{"compound": "rutile TiO2 codoped with 1 La_Ti and 1 P_Ti per 16 f.u.", "system": "most stable configuration found, fully relaxed cell, P1 symmetry", "method": "r2SCAN+rVV10", "remark": "not checked against measurements; the rutile cell is partly reconstructed; the rutile cell can't hold a distortion that may lower it", "effective coordination number of P": 4, "largest displacement of P from its ideal site [Å]": 0.82, "mean bond length of La [Å]": 2.342, "shortest bond of La [Å]": 2.290, "effective coordination number of La": 6, "largest displacement of La from its ideal site [Å]": 0.39}